First-principles data

At the DFT-r2SCAN level, Rh₂IrZn₉ [P-1] shows an interband contribution to ε2 at 0.5 eV of 87, an interband contribution to ε2 at 0.75 eV of 47, an interband contribution to ε2 at 1 eV of 33, an interband contribution to ε2 at 1.25 eV of 27, an interband contribution to ε2 at 1.5 eV of 22 and an interband contribution to ε2 at 2 eV of 18. At the DFT-r2SCAN level, MnFeCo₁₄ [Cmmm] shows a minimum Co–Co interatomic distance of 2.41 angstrom, a Fe–Co nearest-neighbor distance of 2.44 angstrom and a Mn–Co nearest-neighbor distance of 2.44 angstrom. At the r2SCAN+rVV10 shifted to the HSE06 gap level, Sr₃CdBr₈ [C222] shows an optical absorption edge at 1 μm⁻¹ (direct transitions only) of 5.00 eV, a theoretical E_onset − Eg of 0.21 eV, an optical absorption edge at 10 μm⁻¹ (direct transitions only) of 5.32 eV, a coefficient of direct absorption for 589 nm light of 0.00 per μm and a η_max of an ideal 0.5 μm thick solar cell (direct transitions only) of 0.0 %. At the r2SCAN+U level, Sr2La2CuTi3O12 [P4/mmm] shows a magnetic moment of 0.00 μB/atom. At the DFT-HSE06 level, C12H23NO6 [P1] shows a theoretical lowest direct bandgap of 6.22 eV and a bandgap calculated with spin–orbit coupling (SOC) of 6.21 eV. At the r2SCAN+rVV10 level, Bi₄MnSe₇ [C2/m] shows a rate of change of the band gap with pressure of -24.8 meV/GPa, a theoretical bandgap volume deformation potential αV of 0.98 eV, a theoretical volume deformation potential of the minimum direct band gap of 0.72 eV, a volume scaling exponent of the magnetic moment of 0.08 and a bulk modulus of 39.8 GPa. According to DFT-r2SCAN, LaZnAsO [R-3m] has a rate of change of the band gap with pressure of 32.2 meV/GPa, a theoretical bandgap volume deformation potential αV of -2.90 eV, a theoretical volume deformation potential of the minimum direct band gap of -2.90 eV and a bulk modulus of 90.1 GPa. At the DFT-r2SCAN level, the 193Ir Mössbauer effect in ordered Hf₀.₇₅Zr₀.₂₅Ir₃ [P4/mmm] shows a site-averaged isomer shift δIS (rel. to Ir metal) of 0.56 mm/s. At the DFT-r2SCAN level, LiBa2CuP2 [P-6m2] shows a formation energy per atom of -0.97 eV/atom. According to r2SCAN+U, Zn₂CrTa₂O₈ [P-1] has a C45 of -0.2 GPa, a C46 of 1.3 GPa and a C56 of -0.7 GPa. At the DFT-r2SCAN level, Na₄Tb₃ScS₈ [R-3m] shows an effective mass of holes in the a–b plane of 0.68 m_e and a c-axis hole effective mass of 3.6 m_e. According to DFT-HSE06, C₉H₁₄N₄NiS₄ [P-1] has a theoretical band gap Eg of 3.28 eV. At the r2SCAN+U+rVV10 level, CsFeCl4 [Pnma] shows a C44 of 3.4 GPa, a C55 of 7.5 GPa and a C66 of 1.1 GPa. According to DFT-r2SCAN, LaPd₃Al₂ [P6/mmm] has a ρ × λ (worst axis) of 19.4 ×10⁻¹⁶ Ω m². At the r2SCAN+rVV10 level, Cs₅I₄F [I4] shows an average Bader volume of Cs of 40.8 Å³, an average Bader volume of I of 62.3 Å³ and an average Bader volume of F of 21.0 Å³. According to DFT-r2SCAN, Ti₅FeRu₄ [P4/mmm] has a formation energy per atom of -0.71 eV/atom.